{"formula": "monoclinic Sr2MgAl3", "sg": "Cm", "xc": "r2SCAN", "DOS near EF (about ±0.2 eV) [states/eV per atom]": 0.429, "G_Hill [GPa]": 27.88, "VRH-averaged elastic modulus E [GPa]": 67.96, "isotropic Poisson ratio (VRH)": 0.219, "polycrystalline longitudinal elastic wave velocity vl [km/s]": 5.178, "polycrystalline transverse sound velocity [km/s]": 3.107}
{"formula": "trigonal CdBAsO5", "sg": "P3_121", "case": "on the lattice of CaBAsO5", "xc": "HSE12s", "calculated lowest direct bandgap [eV]": 3.575}